4H-silicon carbide, boron–carbon defect pair (B_C–Cᵢ), 4H polytype, charge 0, spin 1/2, on the quasi-cubic site of C, about Cs symmetry, nucleus: C with 4 Si at 1.84 to 1.91 Å, 2.62 Å from the atom with the most spin, mean of 2 alike | PBEsol on HSE06 geometries (remark: this charge is never the stable one) | isotropic ¹³C hyperfine coupling a 18.2 MHz | axial ¹³C hyperfine coupling b (A∥ = a + 2b) 2.51 MHz | net spin on the atom (in its Voronoi cell) 0.027 electrons